Calculated properties

With r2SCAN molecular dynamics, we obtain for the recoil ejection of Ga from the surface of clean In0.5Ga0.5As(110) surface (6.373 eV Ga recoil perpendicular to and away from the surface, site 0.84 Å below the outermost atom, 3 Ga–As surface bonds, cell area 1.46 nm², 0 K, one run) a largest force drawing Ga back toward the surface of 2.43 eV/Å, a vertical distance risen by Ga at the point of strongest force of 1.11 angstrom, a polar ejection angle θ as the Ga clears the surface of 10 deg, a lateral translational energy of Ga upon detachment from the surface of 0.02 eV, a substrate kinetic energy as the gallium atom escapes from the surface of 0.21 eV and a Δr_max of the slab atoms as the ejected Ga comes clear of 0.67 angstrom.